First-principles data

Compound; System; Method; Remark; Highest harmonic wavenumber of H [cm-1]; net Bader charge of H [e]
interstitial H in a non-crystalline In-Ga-Zn mixed oxide (In:Ga:Zn = 1:1:2 by moles of metal); -1 charge state, H–Zn and H–In bond lengths 1.54 and 1.97 Å, shortest H···O distance 2.53 Å; DFT-r2SCAN; "a learned potential made the glass; this method's wavenumbers just missed their lab check"; 1998; -0.41
interstitial H in a non-crystalline In-Ga-Zn mixed oxide (In:Ga:Zn = 3:1:2 by moles of metal); -1 charge state, H–Zn and H–In bond lengths 1.62 and 1.93 Å, shortest H···O distance 2.66 Å; DFT-r2SCAN; "a learned potential made the glass; this method's wavenumbers just missed their lab check"; 1593; -0.44
H-occupied O vacancy in amorphous Ga-Zn oxide with Ga:Zn = 1:5; q = +1, H–Zn = 1.63 and 1.67 Å, nearest O at 2.76 Å from H; DFT-r2SCAN; "a learned potential made the glass; this method's wavenumbers just missed their lab check"; 1529; -0.39
V_O containing one H in amorphous In_2Ga_1Zn_1O_x; +1 charge state, H–Ga and H–Zn bond lengths 1.61 and 1.85 Å, shortest H···O distance 2.78 Å; DFT-r2SCAN; "a learned potential made the glass; this method's wavenumbers just missed their lab check"; 1710; -0.43
interstitial hydrogen in low-density amorphous InGaZnO4 (4.75 g/cm³); charge state -1, H bonded to Ga (1.53 Å), closest O 2.86 Å away from H; DFT-r2SCAN; "a learned potential made the glass; this method's wavenumbers just missed their lab check"; 2032; -0.34
a-In-Zn-O (In:Zn = 2:1) containing an H_i defect; q = -1, H–In = 1.91 and 2.09 Å, nearest O at 2.55 Å from H; DFT-r2SCAN; "a learned potential made the glass; this method's wavenumbers just missed their lab check"; 1206; -0.45
a-In-Ga-O (In:Ga = 1:1) containing an H_i defect; q = -1, H–In = 1.81 and 2.23 Å, nearest O at 2.47 Å from H; DFT-r2SCAN; "a learned potential made the glass; this method's wavenumbers just missed their lab check"; 1420; -0.44
a-In-Ga-O (In:Ga = 3:1) containing an H_i defect; -1 charge state, H–In and H–Ga bond lengths 1.79 and 2.09 Å, shortest H···O distance 2.38 Å; DFT-r2SCAN; "a learned potential made the glass; this method's wavenumbers just missed their lab check"; 1510; -0.42